Within a thermal average over PBEsol's bands (fitted to HSE06's), Rb2ScInO4 in P2/m (carriers: electrons) is found to have an electron conductivity effective mass (HSE06) of 0.361 m_0.
rock salt zinc(II) oxide in Fm-3m (carriers: electrons) was studied in a thermal average over PBEsol's bands (fitted to HSE06's), where its electron conductivity effective mass (HSE06) equals 0.237 m_0.